Computed values

[DFT-PBE] LiAl3 (space group I4/mmm), (100) surface, 8.1 Å film: work function = 4.0 eV
[DFT-r2SCAN] vanadium disilicide, (0001) thin film, ≈8-Å-thick layer (remark: doubtful): work function = 4.1 eV
[DFT-r2SCAN] CoAl3 (space group #166), (11-20) surface, 5.6 Å thick film (remark: doubtful): work function = 4.2 eV
[DFT-PBE] B2CTe, two-dimensional crystal (remark: doubtful): work function = 3.0 eV
[DFT (LDA)] ordered TiSi0.5Ge0.5 (space group #12), (100) surface, 8.7 Å thick film: work function = 4.0 eV
[DFT-PBEsol] SbSe3 (space group #123), (100) surface, 11.6 Å thick film: work function = 4.8 eV
[optB86b-vdW] niobium mononitride, (11-20) thin film, ≈7-Å-thick layer: work function = 4.3 eV
[DFT-PBEsol] Ni3Sn4 (space group C2/m), (001) surface, 5.0 Å film: work function = 4.4 eV
[WC] CoNi2Si6 (space group #164), (11-20) surface, 5.7 Å thick film: work function = 4.9 eV
[DFT-PBE] TaWMo (space group I4mm), (110) surface, 6.7 Å film: work function = 4.3 eV
[DFT-PBEsol] Ru2HgSi (space group P4/mmm), (110) surface, 8.3 Å film: work function = 4.8 eV
[DFT-PBEsol] Na3Sn, (100) thin film, ≈10-Å-thick layer: work function = 3.0 eV
[DFT-PBE] Ni2InSb (space group #31), (100) surface, 5.8 Å thick film: work function = 4.3 eV
[DFT-PBEsol] B20 NiSi (space group P213), (001) surface, 6.8 Å film: work function = 4.7 eV [measured: NiSi (Pnma): work function = 4.7 eV]
[DFT (LDA)] CuAl2-type Ta2Ni, (101) surface, 3.8 Å thick film: work function = 4.5 eV
[DFT-HSE06] B20 ruthenium monosilicide, (001) surface, 7.0 Å thick film: work function = 4.8 eV
[DFT (LDA)] FeB-type titanium monosilicide, (001) surface, 7.4 Å thick film: work function = 4.3 eV
[DFT-r2SCAN] zinc-blende tantalum monocarbide, (110) surface, 8.5 Å thick film: work function = 4.1 eV [measured: TaC (Fm-3m): work function = 3.8 eV]
[DFT-PBE] NiAs-type MoN (space group P63/mmc), (10-10) surface, 10.0 Å film: work function = 3.8 eV [measured: MoN (phase not stated): work function = 5.33 eV (capacitor top electrode material)]
[DFT-PBEsol] orthorhombic platinum silicide (space group #62), (100) surface, 5.6 Å thick film: work function = 5.1 eV [measured: PtSi (Pnma): work function = 4.97 eV]
[DFT-PBEsol] HfWN2 (space group #187), (11-20) surface, 7.4 Å thick film: work function = 3.8 eV
[DFT-PBE] hexagonal close-packed iridium, (0001) surface, 20.0 Å thick film: work function = 5.6 eV [measured: Ir (fcc, Fm-3m): work function = 5.03 eV (thermal work function)]
[WC] Sr2PdZnSi6 (space group Cm), (010) surface, 4.4 Å film: work function = 3.7 eV
[PBE+D3(BJ)] InAlSe2Te (space group #8), two-dimensional crystal, 1 ML (remark: doubtful): work function = 5.3 eV
[DFT (LDA)] ordered MoAs0.5P0.5 (space group #31), (100) surface, 9.9 Å thick film: work function = 4.5 eV
[DFT-PBEsol] Hf4AgCu (space group #12), (100) surface, 5.7 Å thick film: work function = 3.9 eV
[r2SCAN+rVV10] ordered Hf0.2Ti0.8N (space group #71), (001) surface, 22.7 Å thick film: work function = 3.0 eV
[DFT-r2SCAN] RuNiSi4 (space group #123), (101) surface, 12.7 Å thick film: work function = 5.1 eV
[RPBE] CoNiB2 (space group #31), (100) surface, 8.9 Å thick film: work function = 5.1 eV
[optB88-vdW] Mn3FeTe4 (space group P-3m1), (10-10) surface, 7.1 Å film: work function = 4.6 eV
[DFT (LDA)] HfTiGeSi3 (space group #5), (100) surface, 4.3 Å thick film: work function = 4.3 eV
[DFT-PBEsol] MnP-type nickel germanide, (001) surface, 11.5 Å thick film: work function = 4.4 eV